mBEEF gives TiAgF6 (P-1) a maximum site-projected spin moment of 0.669 μB.

HSE gives Hg4Zn3Se2Te5 (R3m) (+1.6% biaxial strain in the (11-20) plane) an E(ε) − E(0) of 4.158 meV/atom and a mean in-plane normal stress in the tension-positive convention of 1.325 GPa.

HSE predicts that CdHgZn2Se4 (P-42m) (+4.5% shear, axes [110] and [001]) has a lowest ω_opt(Γ) (< 0 if imaginary) of 34.96 cm^-1.

GGA-PBEsol predicts that MgRuPd2 (P4/mmm) has a N(E) within ~0.2 eV of EF of 1.222 states/eV per atom, an average electron speed at the Fermi level of 2.944 10⁵ m/s, a G_Hill of 56.69 GPa, a Hill Young's modulus EH of 153.3 GPa, a single-crystal elastic constant C11 of 201.4 GPa and a single-crystal elastic constant C12 of 154.7 GPa.

MACE-MPA-0 (machine-learned potential) predicts that K3NbO4 (I4/mmm) (remark: without LO-TO splitting) has a maximum zone-center phonon frequency (no LO-TO splitting) of 740 cm^-1.

GGA-PBEsol predicts that HfRhPdZn (I-4m2) has a lowest ω_opt(Γ) (< 0 if imaginary) of 131.8 cm^-1.

EV93 predicts that MgGa2Se4 (I-42m) has an electron band mass of 0.20 mₑ.

HSE06+D3(BJ) gives In2Si2TeS5 (Cm) an electron band mass of 0.20 mₑ.

WC gives In4LaY (F-43m) a V/N of 25.3 Å³/atom.

HSE12 gives Sc3VRu4 (P4/mmm) a V/N of 15.3 Å³/atom.

HSE predicts that CuBOSe (Cc) (at p = 1.5 GPa) has a theoretical bandgap energy of 2.31 eV.

rVV10 gives TaNbPt2S6Se2 (Cm) (ε_biax = -1.5% in the (001) plane) a lowest ω_opt(Γ) (< 0 if imaginary) of 61.68 cm^-1.

MACE-MPA-0 (machine-learned potential) predicts that Ag2In (Pmmn) has a V/N of 19.7 Å³/atom.

r²SCAN predicts that AgCuTl2S4 (I-42m) (+3.6% (001) biaxial strain, out-of-plane dimension fixed) has a mean nearest-neighbour distance of 2.448 angstrom, a min. Tl–1NN distance of 2.649 angstrom and a longest Tl bond length in the first coordination shell of 2.649 angstrom.

WC gives Cs2RbKF4 (P2/m) (remark: doubtful) a hole eff. mass (directional harmonic avg.) of 2.690 mₑ.

PET-OMat-S (machine-learned potential) predicts that In4Al2AsSb5 (P3m1) (ε_biax = +2% in the (0001) plane) has a lowest ω_opt(Γ) (< 0 if imaginary) of 23.91 cm^-1.